{"compound": "gas-phase ion-pair formation e⁻ + GeMe3(StBu) → GeMe3⁺ + StBu⁻ + e⁻", "method": "r²SCAN-D4//ωB97X-D3(BJ)", "remark": "not checked against measurements", "thermochemical threshold at 0 K [eV]": 7.65}
{"compound": "wurtzite GaN", "system": "pair made of interstitial F and interstitial F, charge -1, spin 1/2, about Cs symmetry, nucleus: N with 4 Ga at 1.92 to 1.97 Å, 2.76 Å from the atom with the most spin", "method": "r²SCAN on HSE06 geometries", "e²Qq/h (¹⁴N) [MHz]": -0.65, "spin-up minus spin-down electron count in the atom's Voronoi cell [electrons]": 0.016}
{"compound": "the aqueous cleavage of the Si-H bond of Si(OH)-H on an edge of a ten-atom cage cut from silicon and capped with H, as on a (100) face (a cluster model of silicon) by F⁻", "system": "3 further explicit waters, etchant at 1 mol/L, associative path", "method": "B3LYP-D4/C-PCM", "remark": "this method missed its lab check", "Gibbs free energy rise ΔG (25 °C, between the two barrier-defining points of ωB97M-V) [kJ/mol]": 98.0}
{"compound": "SiO2", "space_group": "#152", "system": "alpha-quartz form, loaded perpendicular to (11-20), transverse cell dimensions held constant", "method": "r²SCAN", "volume change at 1.2% tensile strain [%]": 1.2, "volume change at 3% tensile strain [%]": 3.0, "volume change at 6% tensile strain [%]": 6.0, "volume change at 9% tensile strain [%]": 9.0, "volume change at 12% tensile strain [%]": 12.0, "volume change at 15% tensile strain [%]": 15.0}
{"compound": "tetragonal (P42/nmc) Hf0.5Zr0.5O2 co-doped with Al on 3.12% and Sc on 3.12% of the cation sites, with compensating vacancies on 1.56% of the O sites", "system": "σ = 0, single SQS configuration, Hf15Zr15AlScO63", "method": "HSE06", "remark": "not checked against measurements; the tetragonal cell is distorted, and is tetragonal only on average", "orientationally averaged ε∞": 4.50}
{"compound": "clean C54 TiSi2(001) surface", "system": "surface Si atom (bonded to H, Si and 4 Ti; level with the adsorbate-free surface's top heavy atom) beside reacted AsH3 (split into AsH2 (on Si and Ti) and H (on Si and Ti)), θ = 0.64 nm⁻²", "method": "PBEsol ΔSCF on r²SCAN+rVV10 geometries", "remark": "its lab check passed, but had no case like this; the thin slab distorts; the surface is metastable, as it has a lower form; other products may be lower", "Si 2p3/2 BE (vs. EF, one-point calibration to experiment) [eV]": 99.60, "Si 2p3/2 chemical shift referenced to the substrate's own Si 2p3/2 line [eV]": 0.44}
{"compound": "wurtzite Ga0.75Sc0.25N with 4.17% In on the cation sublattice", "system": "0 GPa, one Ga34Sc12In2N48 quasirandom supercell, spatially uniform +P to −P switching through P6_3/mmc", "method": "r²SCAN+rVV10", "average anion displacement relative to the cations [Å]": 1.221, "mean effective charge of an anion over its switching displacement [e]": -3.00}
{"compound": "binding of the HO2⁻ anion to [Cr(HO2)(H2O)5]²⁺ yielding [Cr(HO2)2(H2O)4]⁺ + H2O in water", "system": "ligand, in any protonation state: peroxide", "method": "r²SCAN-D4/SMD//B3LYP-D4 with no outer waters", "remark": "the same calculation in ωB97M-V/SMD missed its lab check; the method's mean absolute error on like measurements is 8.8 log units", "base-10 logarithm of the binding constant K at 25 °C": 20.7}
{"compound": "bare amorphous Al2O3 surface", "system": "reaction aniline → NHPh* + H* (by N-H scission), 1.11 nm² surface unit cell", "method": "r²SCAN+rVV10", "remark": "not checked against measurements; one patch of a glass that a learned potential made", "energy of the adsorbed products relative to the separated reactants [eV]": -1.78}
{"compound": "reaction Ru(CH2CHCHCH2)(PhEt)* → Ru(CH2CHCHCH2)* + PhEt* on Ru(0001) precovered with 7.5 NH per nm²", "system": "1.59 nm² cell, PhEt: ethylbenzene", "method": "RPBE//rev-vdW-DF2", "remark": "the saddle is mainly another motion than the bond's breaking; the reactant is unbound in this method, so this means little", "forward barrier Ea,fwd, referenced to the adsorbed reactant [eV]": 0.55}
{"compound": "amorphous In-Zn oxide (In:Zn = 5:1)", "system": "O atom (bonded to 4 In at 2.11 to 2.38 Å), defect-free, quenched sample 1", "method": "r²SCAN", "remark": "such values missed their lab check; a learned potential made the glass", "¹⁷O C_Q [MHz]": -2.26, "quadrupolar asymmetry": 0.61}
{"compound": "L12 YPt3", "system": "r2SCAN-optimized geometry", "method": "LAK", "areal ballistic conductance for transport normal to the (001) plane [×10¹⁵ S/m²]": 0.658, "areal ballistic conductance for transport normal to the (110) plane [×10¹⁵ S/m²]": 0.681, "areal ballistic conductance for transport normal to the (111) plane [×10¹⁵ S/m²]": 0.711}